DFT results

[r2SCAN] intermetallic ScCo₄Cd (F-43m, No. 216), (210) slab: specific surface energy = 2.03 J m⁻²
[perturbation theory (r2SCAN)] YInSe2 (R-3m), temperature: 600, bands: hse06, carriers: holes, doping: 19: ion-clamped dielectric constant passed to AMSET = 8.5
[an optimally tuned hybrid (PBE-based)] scandium gallium oxide Sc₃GaO₆ (R-3, No. 148): tuned short-range Fock exchange fraction α = 25.1 %, WF spread Ω for the orbital used to tune the hybrid = 2.89 Å²
[HSE06] barium lutetium tantalum sulfide Ba₂LuTaS₆ (P2₁/c, No. 14): magnetic moment per atom = 0.00 μ_B/atom
[HSE06] lithium zinc gallium oxide Li₂ZnGa₂O₅ (Cmc2₁, No. 36): magnetic moment per atom = 0.00 μ_B/atom
[HSE06] Co₄FeGe₅Li₃Ti₂V₃ (Imm2, No. 44): calculated minimum direct energy gap = 1.47 eV
[Eliashberg theory (on r2SCAN's linear response, with PBEsol's spin-orbit correction)] GeSiTe₃ (R3m, No. 160), spin-orbit: if heavy: clean-limit coherence length (r2SCAN, with any SOC correction) = 1115 nm, electron–phonon coupling constant times mean square phonon energy (r2SCAN, including any spin–orbit correction) = 80 meV²
[HSE06] Ru4Nb10O7 (P4/mmm): calculated E_gap = 0.00 eV
[HSE06] AsBaGeSbSn (P4₂, No. 77): average volume per atom = 31.8 Å³/atom
[r2SCAN] LaOSe (P2₁/c, No. 14): ΔHf = -2.78 eV/atom
[the Boltzmann equation for a metal (r2SCAN, scaled by Ziman's formula, with PBEsol's spin-orbit correction)] CMoNTa (Pmm2, No. 25), spin-orbit: if heavy: r2SCAN Ziman electron-phonon resistivity at 77 K, SOC-corrected where applicable = 1.67 μΩ-cm
[r2SCAN+U+rVV10] HfV2O7 (Pa-3): calculated E_gap = 3.09 eV
[r2SCAN] F₃O₉TaW₃ (R32, No. 155): reflectance contrast between polarisations at 555 nm = 3 points
[r2SCAN+D4] cinnabar-type mercury selenide: compression modulus = 20 GPa [observed: HgSe (F-43m): bulk modulus = 48.3 GPa]
[PBEsol] intermetallic VReOs₆ (P-6m2, No. 187): magnetic moment per atom = 0.00 μ_B/atom
[MPB, on r2SCAN] beryllium gallium tin oxide Be₂Ga₂SnO₇ (Cmc2₁, No. 36), gap: own: short-wavelength limit of anomalous group-velocity dispersion in a waveguide = 747 nm